According to r2SCAN+rVV10, R-3m Bi2Te2S(0001) on R-3c Al2O3(0001) has a W_sep of 0.409 J m⁻², a d_min (film–substrate) of 3.01 Å and an interface dipole of -0.643 eV.
At the r2SCAN+rVV10 with HSE06 band edges level, Bi2O2Te(101) on a ZrSiO4(100) substrate shows a valence band offset of Bi2O2Te with respect to ZrSiO4 of 3.47 eV and a conduction band offset of Bi2O2Te with respect to ZrSiO4 of -2.82 eV.
According to r2SCAN+rVV10 with HSE06 band edges, BaSrTi2O6(100) [perovskite (110)] on a rhombohedral BaTiO3(11-20) substrate has a valence band offset of BaSrTi2O6 with respect to BaTiO3 of 0.0133 eV and a conduction band offset of BaSrTi2O6 with respect to BaTiO3 of -0.348 eV.
At the r²SCAN level, Er2OsAl3 in P63/mmc (species: Al, start: crystal) shows an energy liberated by reaction with solid Al of 0.48 eV per Al atom and a first-step mass gain due to Al uptake of 11.1 %.